Calculated properties

crystal; system; method; remark; result
(O₂)_i in amorphous In–Ga–Zn–O (In:Ga:Zn = 2:1:2); at a site beside a void where it rests at charge 0 as a triplet O2 molecule, with O bonded to Zn at 2.45 Å, and O bonded to no metal; HSE06 (relaxed in HSE06); "a learned potential made the glass; not checked against measurements, and a related check on crystals missed; one site in one model"; (-/2-) CTL below the CBM 0.27 eV
(O₂)_i in amorphous In–Ga–Zn–O (In:Ga:Zn = 1:1:2); at a site beside a void where it rests at charge 0 as a triplet O2 molecule, with O bonded to no metal, and O bonded to no metal; DD-PBE0; "a learned potential made the glass; not checked against measurements, and a related check on crystals missed; one site in one model"; "(0/2-) CTL below the CBM 1.00 eV; (0/-) CTL below the CBM 1.42 eV; (-/2-) CTL below the CBM 0.57 eV"